{"formula": "NiTe2", "sg": "Pa-3", "case": "neutral Ni-on-Te antisite, 24-atom cell", "xc": "GGA-PBE", "remark": "doubtful: the moment doesn't fit the electron count, so bands are partly filled on this k-mesh", "net spin moment of the cell [μB]": 0.918, "largest spin moment on one atom [μB]": 0.513}
{"formula": "calcium germanide (CaGe)", "case": "thin film exposing the (001) face, t ≈ 8 Å, outermost Ca atoms replaced with Sc", "xc": "DFT-LDA", "mean distance to the nearest neighbour [Å]": 2.704, "height between the outermost atoms [Å]": 6.162, "distance from a replaced site to the nearest atom of the rest of the film [Å]": 2.834}
{"formula": "W4SeTe7", "sg": "Cm, No. 8", "case": "neutral W monovacancy (site 2 of 4), relative to the pure elements, supercell of 24 atoms", "xc": "r²SCAN", "remark": "doubtful: it includes the strain energy of another functional's geometry", "formation energy [eV]": 2.5}
{"formula": "Si2CGe", "sg": "P3m1, No. 156", "case": "substitutional P on the C site (site 1 of 2), 1-in-8 replacement", "xc": "RPBE", "remark": "doubtful: it includes the strain energy of another functional's geometry", "substitution energy [eV]": -0.6}
{"formula": "Al3BN4", "sg": "Cmc21, No. 36", "case": "substitutional Fe on the Al site (site 2 of 2), 1-in-18 replacement", "xc": "r²SCAN+rVV10", "computed widest gap near the Fermi level [eV]": 1.621, "computed gap between filled and empty levels [eV]": 1.621}
{"formula": "BaScGa8 intermetallic", "sg": "C2/m, No. 12", "case": "(010) facet, film 6.9 angstroms in thickness", "xc": "rev-vdW-DF2", "remark": "doubtful", "density of states within about 0.2 eV of the Fermi level [states/eV per atom]": 0.440}
{"formula": "hexagonal WC", "sg": "P-6m2", "case": "(11-20) surface, 5.8 Å film", "xc": "GGA-PBE", "density of states within about 0.2 eV of the Fermi level [states/eV per atom]": 0.593}
{"formula": "Ag6InSn intermetallic", "sg": "P4/mmm, No. 123", "case": "neutral In monovacancy, relative to the pure elements, supercell of 32 atoms", "xc": "GGA-PBEsol", "formation energy [eV]": 1.1}
{"formula": "cadmium mercury sulfide (CdHgS2)", "sg": "P3m1, No. 156", "case": "(11-20) facet, film 6.3 angstroms in thickness", "xc": "SevenNet-l3i5 (machine-learned potential)", "surface energy [J/m²]": 0.2}
{"formula": "Ge3Sn3Si2", "sg": "Cm, No. 8", "xc": "GFN1-xTB (tight binding)", "energy of mixing from Ge3Si5 and Ge3Sn5 in the Cm structure [meV/atom]": 16.57}
{"formula": "HT-clinoenstatite magnesium metasilicate (001) surface", "case": "film 9.9 angstroms in thickness", "xc": "HSE06@PBE", "computed band gap [eV]": 4.8, "experiment": "bulk MgSiO3 (enstatite, Pbca): band gap = 8.8 eV (300 K, normal-incidence specular reflectance)"}
{"formula": "Cu2ZnSnS4", "sg": "I-4", "case": "Cd substituting for Zn, 1 in 4", "xc": "GGA-PBEsol", "substitution energy [eV]": 0.5}
{"formula": "indium gallium aluminum phosphide (In2Ga2AlP5)", "sg": "Cm, No. 8", "xc": "GGA-PBEsol", "lattice constant a [Å]": 13.14, "lattice constant b [Å]": 3.971, "lattice constant c [Å]": 9.736}
{"formula": "SrGaAl", "case": "(11-20) film, about 11 Å thick, with Cd for the outermost Al", "xc": "GGA-PBE", "work function [eV]": 3.6}
{"formula": "aluminum indium phosphide (Al3InP4)", "sg": "P-43m, No. 215", "xc": "PBE+D3(BJ)", "remark": "doubtful: it includes the strain energy of another functional's geometry", "energy of mixing from InP and AlP in the F-43m structure [meV/atom]": 10.87}
{"formula": "3R-molybdenum disulfide", "case": "nanosheet, 3-layer stack", "xc": "DFT-LDA", "hole mass (harmonic mean over directions) [m_e]": 0.704}
{"formula": "AuSn4 intermetallic", "sg": "C2/c, No. 15", "case": "substitutional As on the Sn site, 1-in-24 replacement", "xc": "GGA-PBEsol", "lattice constant a [Å]": 6.494, "lattice constant b [Å]": 11.68, "lattice constant c [Å]": 6.491, "mean distance from the doped site to its 4 nearest neighbours [Å]": 2.840, "change in volume per atom [%]": -1.614}
{"formula": "MoNbSe3Te", "sg": "P3m1, No. 156", "xc": "DFT-LDA", "volume [Å³ per atom]": 21}
{"formula": "GeSiO4", "sg": "P21", "case": "N substituting for O (site 1 of 4), 1 in 16", "xc": "PBE0@PBE", "remark": "doubtful", "computed widest gap near the Fermi level [eV]": 3.848}
{"formula": "titanium tungsten oxide (TiWO5)", "sg": "Pmc21, No. 26", "case": "substitutional Ta on the Ti site, 1-in-4 replacement", "xc": "GGA-PBEsol", "lattice constant a [Å]": 3.486, "lattice constant b [Å]": 5.546, "lattice constant c [Å]": 11.82, "mean distance from the doped site to its 5 nearest neighbours [Å]": 1.933, "change in volume per atom [%]": 2.013}
{"formula": "tungsten molybdenum telluride (WMoTe4)", "case": "nanosheet", "xc": "HSE", "ionization potential [eV]": 5.1}
{"formula": "Zn5S3Te2 (100) surface", "sg": "C2, No. 5", "case": "film 13.4 angstroms in thickness", "xc": "SevenNet-0 (machine-learned potential)", "surface energy [J/m²]": 0.5}
{"formula": "hafnium titanium silicide (HfTiSi4)", "sg": "Amm2, No. 38", "case": "neutral Si-on-Ti antisite defect, supercell size: 30 atoms", "xc": "GGA-PBEsol", "mean outward shift of the defect site's first shell of neighbours [Å]": -0.001, "largest shift of a host atom [Å]": 0.068}
{"formula": "GeSSe", "sg": "P3m1", "case": "sheet, 2 layers", "xc": "HSE", "remark": "doubtful: the step to a band edge, which was taken from another method's bands, may not hold here", "computed band gap [eV]": 0.6}
{"formula": "alumina (Al2O3)", "sg": "R-3, No. 148", "case": "substitutional P on the O site, 1-in-24 replacement", "xc": "mBJ", "net spin moment of the cell [μB]": 1, "largest spin moment on one atom [μB]": 0.431}
{"formula": "HfPd2", "sg": "I4/mmm", "case": "under +2.4% of biaxial strain in the (001) plane", "xc": "GGA-PBE", "density of states within about 0.4 eV of the Fermi level [states/eV per atom]": 0.548}
{"formula": "tantalum niobium nitride (TaNbN2)", "sg": "P-3m1, No. 164", "case": "neutral N monovacancy (next to 6 Nb), relative to the pure elements, supercell of 32 atoms", "xc": "PET-OMat-S (machine-learned potential)", "formation energy [eV]": 1.9}
{"formula": "YF3", "sg": "Pm-3m", "case": "In substituting for Y, 1 in 8", "xc": "r²SCAN", "substitution energy [eV]": 6.5}
{"formula": "aluminum (Al)", "case": "thin film exposing the (001) face, t ≈ 10 Å, outermost Al atoms replaced with Ni", "xc": "DFT-LDA", "computed band gap [eV]": 0.0}
{"formula": "IrPt intermetallic", "sg": "R-3m, No. 166", "case": "neutral Ir monovacancy, supercell of 32 atoms, under iridium-rich conditions", "xc": "PET-OMat-S (machine-learned potential)", "formation energy [eV]": 1.1}
{"formula": "Ta6C2N", "sg": "P312, No. 149", "case": "neutral C monovacancy (site 2 of 2), supercell size: 27 atoms", "xc": "GGA-PBEsol", "density of states within about 0.4 eV of the Fermi level [states/eV per atom]": 0.374}
{"formula": "SnSiO4 (010) surface", "sg": "Cmmm, No. 65", "case": "film 12.9 angstroms in thickness", "xc": "WC", "electron affinity [eV]": 5.8}